First-principles data

r²SCAN+D4 predicts that LaBiOSe$_2$ (space group P4/nmm) has a density of 6.93 g/cm³ and an energy above competing phases of -5 meV/atom.
r2SCAN gives Fe15Ir (space group Pm-3m) a density of 8.94 g/cm³, an energy above competing phases of 0 meV/atom, a cohesive energy of 4.87 eV/atom and a states at Fermi level of 0.73 per eV per atom.
r2SCAN predicts that TcSi$_{15}$C$_{16}$ (space group I$\bar{4}$3m) has a density of 3.51 g/cm³, an energy above competing phases of 128 meV/atom and a cohesive energy of 6.36 eV/atom.
r2SCAN gives Hg$_4$Te$_3$Se (space group P$\bar{4}$3m) a density of 7.72 g/cm³, an energy above competing phases of 10 meV/atom, a cohesive energy of 1.60 eV/atom and a states at Fermi level of 0.01 per eV per atom.
r²SCAN+rVV10 gives Sc$_2$RuGeSi (space group C2/m) a density of 5.59 g/cm³, an energy above competing phases of 7 meV/atom, a cohesive energy of 5.74 eV/atom and a states at Fermi level of 0.52 per eV per atom.
r²SCAN+rVV10 predicts that chalcopyrite CuGaTe$_2$ has a density of 6.00 g/cm³, an energy above competing phases of -33 meV/atom and a cohesive energy of 3.36 eV/atom. In the lab, it shows a density of 5.99 g/cm³ (chalcopyrite) and a cohesive energy of 3.239 eV per atom (heat of atomization).
LDA predicts that Ti$_4$TaN$_4$ (space group I4/m) has a density of 7.75 g/cm³, an energy above competing phases of 35 meV/atom and a states at Fermi level of 0.43 per eV per atom.
r2SCAN predicts that TlSc$_4$Se$_3$ (space group R$\bar{3}$m) has a density of 5.99 g/cm³, an energy above competing phases of 27 meV/atom, a cohesive energy of 4.66 eV/atom and a states at Fermi level of 0.60 per eV per atom.
r2SCAN gives SrOsO3 (space group Pnma) a density of 8.77 g/cm³, an energy above competing phases of 70 meV/atom, a cohesive energy of 5.60 eV/atom and a states at Fermi level of 0.22 per eV per atom.
r2SCAN gives Ag$_2$CdIn$_2$S$_5$ (space group C222$_1$) a density of 4.82 g/cm³, an energy above competing phases of 2 meV/atom and a cohesive energy of 3.26 eV/atom.
r2SCAN predicts that Ba$_2$Pt$_5$Cu$_5$ (space group Pmmm) has a density of 12.25 g/cm³, an energy above competing phases of 0 meV/atom, a cohesive energy of 4.83 eV/atom and a states at Fermi level of 0.29 per eV per atom.
r2SCAN gives Y$_{11}$CrF$_{36}$ (space group P1) a density of 5.17 g/cm³, an energy above competing phases of 61 meV/atom and a cohesive energy of 5.99 eV/atom.
r2SCAN predicts that Ca$_{12}$Ag$_5$In (space group Immm) has a density of 3.35 g/cm³, an energy above competing phases of 20 meV/atom, a cohesive energy of 2.58 eV/atom and a states at Fermi level of 0.63 per eV per atom.
r²SCAN+U gives ZnNiAl$_4$O$_8$ (space group F$\bar{4}$3m) a density of 4.52 g/cm³ and an energy above competing phases of 31 meV/atom.
r²SCAN+rVV10 gives Zr3TeCl7 (space group P3m1) a density of 3.51 g/cm³, an energy above competing phases of 5 meV/atom and a cohesive energy of 4.62 eV/atom.
r2SCAN gives Ba$_2$MgSeO$_6$ (space group Fm$\bar{3}$m) a density of 6.23 g/cm³, an energy above competing phases of 34 meV/atom and a cohesive energy of 4.76 eV/atom.
r²SCAN+rVV10 predicts that La4YTe7 (space group Cm) has a density of 6.01 g/cm³, an energy above competing phases of 31 meV/atom, a cohesive energy of 5.04 eV/atom and a states at Fermi level of 0.17 per eV per atom.
r2SCAN gives Ag$_2$GaBS$_4$ (space group I$\bar{4}$) a density of 4.69 g/cm³, an energy above competing phases of 22 meV/atom and a cohesive energy of 3.79 eV/atom.
r2SCAN gives Pd$_5$SnSi (space group P4/mmm) a density of 10.29 g/cm³, an energy above competing phases of -21 meV/atom, a cohesive energy of 4.67 eV/atom and a states at Fermi level of 0.15 per eV per atom.
r2SCAN predicts that BiGa$_2$S$_4$ (space group P4/nnc) has a density of 4.52 g/cm³, an energy above competing phases of -34 meV/atom and a cohesive energy of 3.52 eV/atom.
r2SCAN predicts that ThMnAl (space group Imma) has a density of 8.33 g/cm³, an energy above competing phases of -18 meV/atom, a cohesive energy of 4.55 eV/atom and a states at Fermi level of 0.87 per eV per atom.
r2SCAN predicts that YIrSi (space group P2$_1$3) has a density of 8.55 g/cm³, an energy above competing phases of 63 meV/atom, a cohesive energy of 6.38 eV/atom and a states at Fermi level of 0.24 per eV per atom.
r²SCANh gives MnIn15Sb8P8 (space group C2) a density of 5.27 g/cm³ and an energy above competing phases of 51 meV/atom.
r²SCAN+rVV10 predicts that HfTaSi (space group I4/mmm) has a density of 12.20 g/cm³, an energy above competing phases of 44 meV/atom, a cohesive energy of 7.33 eV/atom and a states at Fermi level of 0.38 per eV per atom.
r²SCAN+U+rVV10 predicts that MnGe$_2$I$_6$ (space group P$\bar{3}$1m) has a density of 5.06 g/cm³ and an energy above competing phases of 1 meV/atom.
r2SCAN predicts that Rh$_3$Se$_8$ (space group R$\bar{3}$) has a density of 7.16 g/cm³, an energy above competing phases of -34 meV/atom, a cohesive energy of 3.78 eV/atom and a states at Fermi level of 0.27 per eV per atom.
r²SCAN+U+rVV10 predicts that NiMn$_3$O$_8$ (space group R$\bar{3}$m) has a density of 4.73 g/cm³ and an energy above competing phases of 130 meV/atom.
r2SCAN gives SrThP2 (space group P63/mmc) a density of 5.71 g/cm³, an energy above competing phases of 27 meV/atom and a cohesive energy of 5.23 eV/atom.
PBEsol predicts that Cs2Cd3Te4 (space group Ibam) has a density of 5.51 g/cm³ and an energy above competing phases of -21 meV/atom. In experiments on Cs2Cd3Te4 (phase not stated), the density is 5.54 g/cm³.
r²SCAN+rVV10 predicts that AgSbSe$_2$ (space group Pnma) has a density of 6.08 g/cm³, an energy above competing phases of 27 meV/atom and a cohesive energy of 3.03 eV/atom. As measured, AgSbSe2 (halite, Fm-3m) has a density of 6.6 g/cm³.
r2SCAN gives Cu$_2$MgSiTeSe$_3$ (space group Cm) a density of 4.86 g/cm³, an energy above competing phases of 47 meV/atom and a cohesive energy of 3.56 eV/atom.
r2SCAN predicts that ZrCoBC (space group P4/nmm) has a density of 6.82 g/cm³, an energy above competing phases of 19 meV/atom, a cohesive energy of 6.67 eV/atom and a states at Fermi level of 0.23 per eV per atom.